| crystal | system | theory | remark | lower-limit uptake-rate ratio of bare silicon to Al₂O₃ at 500 °C (log10 scale) | lower-limit uptake-rate ratio of bare silicon to Al₂O₃ at 600 °C (log10 scale) | upper limit on the base-10 logarithm of the ratio of precursor uptake rates on bare silicon versus Al₂O₃ at 500 °C | upper limit on the base-10 logarithm of the ratio of precursor uptake rates on bare silicon versus Al₂O₃ at 600 °C |
|---|---|---|---|---|---|---|---|
| bare buckled-dimer Si(100)-p(2×2) vs a-Al₂O₃ (7.2 OH/nm²) | initial uptake of BCl3 with no inhibitor, precursor at 10 Pa | transition-state theory on optB88-vdW//r2SCAN+rVV10 (no better than guessing on published processes) | r2SCAN+rVV10 missed its lab check on sticking probabilities; first steps on ideal surfaces, not a film's selectivity; one patch of a glass that a learned potential made; the limits are for a further step that takes 1 s or no time; the slab has a lower form; this approach missed its lab check on selectivity; uptake on bare Si may be too high | -1.7 | -3.3 | 0.0 | 0.0 |